Computed values

When Sr5Nb3VO15 [P3m1] is calculated with PET-OMAD-S (machine-learned potential), the largest normal-mode wavenumber at the simulation cell's Brillouin-zone center is 860.8 cm^-1.

When the (001) surface of Ag2SeO4 [Fddd] (9.4 Å film) is calculated with HSE, the surface energy σ is 0.29 J m-2.